cubic K2CrF6 (Fm-3m): calculated and measured properties

Lattice constant a: experiment: 8.104 Å (cubic); 8.15 Å (cubic) | calculated: PBEsol 8.157 Å